DFT results

* scandium rhenium oxide (Sc6ReO12) in No. 148, neutral He interstitial, 38-atom host supercell: r2SCAN meta-GGA net magnetic moment of the simulation cell (spin only) 2 μB, largest atomic spin magnetic moment 0.531 μB
* MgLa2GeO6 in R-3, Ca substituting for La, 1 in 8: DFT (PBEsol) (remark: doubtful: the moment doesn't fit the electron count, so bands are partly filled on this k-mesh) net magnetic moment of the simulation cell (spin only) 0.501 μB, largest atomic spin magnetic moment 0.026 μB
* calcium magnesium aluminum nitride (CaMg2Al2N4) in No. 8, neutral Al vacancy defect (site 2 of 2), 27-atom host supercell: r2SCAN meta-GGA net magnetic moment of the simulation cell (spin only) 3 μB, largest atomic spin magnetic moment 0.590 μB
* AgCu2PS4 in No. 31, Br-for-S substitution (site 1 of 3), 1 of 16 replaced: r2SCAN+D3(BJ)-ATM net magnetic moment of the simulation cell (spin only) 1 μB, largest atomic spin magnetic moment 0.191 μB
* magnesium palladium oxide (MgPd3O6) in No. 65, neutral Mg vacancy defect, 40-atom host supercell: r2SCAN meta-GGA net magnetic moment of the simulation cell (spin only) 2 μB, largest atomic spin magnetic moment 0.262 μB
* sodium lanthanum tungsten oxide (Na5LaW4O16) in No. 88, Mg-for-Na substitution (6-fold site), 1 of 10 replaced: BEEF-vdW net magnetic moment of the simulation cell (spin only) 0.999 μB, largest atomic spin magnetic moment 0.602 μB
* ScBiFe2O6 in Amm2, neutral Sc-on-Fe antisite, 30-atom cell: r2SCAN meta-GGA (remark: not the ground state) net magnetic moment of the simulation cell (spin only) 25 μB, largest atomic spin magnetic moment 3.827 μB
* magnesium cadmium zinc sulfide (Mg4CdZnS6) in No. 10, Ag-for-Cd substitution, 1 of 4 replaced: r2SCAN+rVV10 net magnetic moment of the simulation cell (spin only) 0.990 μB, largest atomic spin magnetic moment 0.243 μB
* In2Ga4Te3S3, Sb-for-Te substitution (next to 1 Ga and 2 In) in a sheet, dopant: Sb, 16.7%: TASK (remark: doubtful) net magnetic moment of the simulation cell (spin only) 0.333 μB, largest atomic spin magnetic moment 0.048 μB
* Al2Se2Te in No. 109, I-for-Te substitution, 1 of 8 replaced: SCAN net magnetic moment of the simulation cell (spin only) 1 μB, largest atomic spin magnetic moment 0.110 μB
* Cd5HgS3Se3 in P3m1, Mn substituting for Cd (site 1 of 5), 1 in 15: r2SCAN meta-GGA net magnetic moment of the simulation cell (spin only) 5 μB, largest atomic spin magnetic moment 4.410 μB
* In4Al2P3As3 in P3m1, Pb substituting for Al (site 1 of 2), 1 in 8: HSE06 hybrid DFT (remark: doubtful) net magnetic moment of the simulation cell (spin only) 0.000 μB, largest atomic spin magnetic moment 0.000 μB
* strontium yttrium telluride (SrY2Te4) in No. 10, neutral Y vacancy defect (site 2 of 2), 28-atom host supercell: mBEEF (remark: doubtful: the moment doesn't fit the electron count, so bands are partly filled on this k-mesh) net magnetic moment of the simulation cell (spin only) 2 μB, largest atomic spin magnetic moment 0.249 μB
* MoVSe4 in Pmma, Cl substituting for Se (next to 1 Mo and 2 V), 6.25% Cl: HSE03 (remark: doubtful) net magnetic moment of the simulation cell (spin only) 2.982 μB, largest atomic spin magnetic moment 1.386 μB
* ordered Cs0.25Rb0.25Li0.5Br in No. 38, S-for-Br substitution (site 2 of 3), 1 of 16 replaced: DFT (PBEsol) net magnetic moment of the simulation cell (spin only) 1 μB, largest atomic spin magnetic moment 0.636 μB
* ordered VW0.5Mo0.5Te4 in No. 156, Ta-for-Mo substitution, 1 of 4 replaced: rVV10 (remark: doubtful: the moment doesn't fit the electron count, so bands are partly filled on this k-mesh) net magnetic moment of the simulation cell (spin only) 7.473 μB, largest atomic spin magnetic moment 1.038 μB